At the HSE level, barium strontium lutetium oxide (Ba2SrLu4O9) (space group R32) (at 20 GPa) shows a calculated smallest direct gap of 4.960 eV.

At the B3PW91 level, Zn3S2Se (space group P63mc) (at 8 GPa) shows a calculated smallest direct gap of 3.543 eV.

According to DD-PBE0, xenotime-type LuAsO4 has a calculated smallest direct gap of 6.886 eV and a median energy of the optical transitions of 13.19 eV.

At the r2SCAN+D3(BJ) level, CH3SiNO (space group Pnma) (+1% biaxial strain in the (001) plane) shows a calculated smallest direct gap of 6.294 eV.